Crystal  Symmetry  Case  Theory  Result
TaTiVHfS8  P2/m  -  rev-vdW-DF2  enthalpy of formation -1.33 eV/atom
MgZn3Cd2S2Se4  Cm  -  PBEsol  enthalpy of formation -0.75 eV/atom
AlTa2V3  P4/mmm, tetragonal  -  r2SCAN  crystallographic density Dx 9.839 g/cm^3; average nearest-neighbor distance 2.698 Å; length of lattice vector a 3.199 Å; lattice parameter c 8.936 Å; average of the 14 shortest interatomic distances from the Ta site 2.899 Å
AgCu4Ir2Ru  R-3m, rhombohedral  lattice fixed to that of RuNi2AgCu4  r2SCAN  electronic density of states near the Fermi level (within about 0.2 eV) 1.070 states/eV per atom
S5TeZr3  P3m1, trigonal  -  rev-vdW-DF2  enthalpy of formation -1.57 eV/atom
VCo3  P63/mmc  -3% biaxial strain in the (10-10) plane  HSE06  computed band gap Eg 0.00 eV
Bi10La6NbZr  P-31m, trigonal  -  r2SCAN  computed band gap Eg 0.00 eV
YAu2Al  Fm-3m  -  LDA  electronic density of states near the Fermi level (within about 0.2 eV) 0.410 states/eV per atom